crystal  space group  system  method  remark  result
ScGaO3  P63/mmc, No. 194  -  LDA  -  harmonic mean of the directional hole effective masses 0.632 m_e
Hf4ScGaN2  P-6m2, No. 187  -  PET-OMat-S (machine-learned potential)  -  enthalpy of formation -1.03 eV/atom
TaNiAgAl  F-43m, No. 216  -  PBEsol  -  enthalpy of formation 0.01 eV/atom
α′-Ag3In  -  under uniaxial strain of +2.4% in the [110] direction, other dimensions fixed  r2SCAN  -  mean distance to the closest neighbouring atom 2.961 Å; shortest bond length from Ag to its first coordination sphere 2.961 Å; maximum distance from Ag to its first-shell neighbors 3.033 Å
chalcopyrite AgAlSe2  I-42d  -  LDA  -  harmonic mean of the directional hole effective masses 0.309 m_e
Ca2Co3As4  P4mm, No. 99  -  r2SCAN  -  cell volume per atom 17.3 Å³ per atom
YAu2Zn5  Immm, No. 71  -  r2SCAN-L  doubtful: it includes the strain energy of another functional's geometry  enthalpy of formation -0.34 eV/atom
Mn2FePtNi4Pd4  P1, No. 1  -  HSE06  -  magnetic moment per atom 1.41 Bohr magnetons per atom